Calculated properties

cubic Nb4Fe5Sb4 (niobium iron antimonide) (space group #215) / r²SCAN / bulk modulus 160 GPa
rhombohedral BaZrCl6 (barium zirconium chloride) (space group #148) / r2SCAN+rVV10 / bulk modulus 19 GPa
Ca3ReN3 (space group Cmcm) / r²SCAN / bulk modulus 93 GPa
rhombohedral La4Ru2Cl (lanthanum ruthenium chloride) (space group #166) / r2SCAN+rVV10 / bulk modulus 39 GPa